Q: What does MS2 give for a sheet of Bi2O2ClBr (under -2% of biaxial strain in its plane)?
A: The calculated maximum gap around the Fermi energy is 2.877 eV and the calculated occupied-unoccupied gap is 2.877 eV.